DFT results

crystal; symmetry; system; method; result; experiment
GeSi2; Cmcm; -; HSE06; calculated band-gap energy 0.82 eV; -
trigonal Bi2MgO6 (magnesium bismuthate); P-31m, No. 162; -; r2SCAN+rVV10; "D_calc 7.27 g/cm³; cohesive energy (E_coh) 3.93 eV atom⁻¹"; -
trigonal Sc3Ta2TlB8Bi; P3m1, No. 156; -; r2SCAN; K0 109 GPa; -
orthorhombic NiScEr; Pnma, No. 62; -; r2SCAN; "D_calc 7.36 g/cm³; formation energy ΔEcp relative to the most competing phases -5 meV/atom; DOS at the Fermi level 0.95 per eV per atom"; -
3C-carborundum; -; -; HSE06; calculated minimum direct band gap 5.73 eV; smallest direct gap = 6.0 eV (cubic, 300 K)
cubic Sn2Pd; Fm-3m, No. 225; neutral v_{Pd} defect; r2SCAN; change in net magnetic moment per vacancy 0.00 μB; -
monoclinic IrBa4O7; C2, No. 5; -; r2SCAN; volume per atom 17.1 A^3/atom; -
tetragonal Ni2CaO2; I41/amd, No. 141; -; r2SCAN; volume per atom 12.9 A^3/atom; -